crystal, space group, functional, result
Ir2Ac2I, "P6_3/mmc, hexagonal", r²SCAN+rVV10, density 10.41 g/cm3; signed distance to the hull of all other phases (positive above) -30 meV per atom; atomization energy per atom 5.93 eV atom⁻¹; DOS(E_F) 0.80 per eV per atom
CuBi2CsS4, "Cmc2_1, orthorhombic", r²SCAN+rVV10, CBM effective mass 0.33 m_e
TcRe3Th2, "P6_3/mmc, hexagonal", isotropic Eliashberg theory in PBEsol, isotropic Eliashberg T_c 2.0 K
ScKCl4, "Cmcm, orthorhombic", r²SCAN+rVV10, calculated bandgap 3.2 eV